DFT results

TiVN (space group #129), neutral N-site vacancy, N-rich
functional: r2SCAN
formation energy: 3.90 eV

Bi₃RuTa₁₂O₃₆ (space group #1)
functional: r2SCAN
formation energy: -2.71 eV per atom

antiperovskite Ti₃TlN(100) surface
functional: r2SCAN
r2SCAN-calculated hydrogen adsorption energy ΔE_H: -0.808 eV

Ti₃Cu₂ (space group #139)
functional: r2SCAN
magnetization M: 0.00 μ_B/atom

Sc₄Zr₃O₁₂ (space group #148)
functional: r2SCAN
magnetization M: 0.00 μ_B/atom

Rb₂TaNiSe₄(201) surface (space group #15)
functional: r2SCAN+rVV10
surface formation energy: 0.27 J/m2

ScPdGa (space group #62)
functional: r2SCAN
mass density: 7.10 g/cm^3
E_compound − E_competing phases: -45 meV atom⁻¹
cohesive energy (E_coh): 4.55 eV per atom
DOS(EF): 0.45 per eV per atom

TiRh2Cu (space group Fm-3m)
functional: r2SCAN+rVV10
incompressibility: 224 GPa

SmBr₃ (space group #63), spin-restricted
functional: r2SCAN+rVV10
V/N: 29.1 Å³/atom

BaSrTi₂O₆ (space group #123)
functional: r2SCAN
V/N: 12.3 Å³/atom

Ti₃ZnO(100) surface (space group #221)
functional: r2SCAN
Ead (intact H₂, r2SCAN): -0.41 eV

Ag₂HgGeTeSe₃ (space group #8)
functional: HSE06
theoretical band-gap energy: 0.39 eV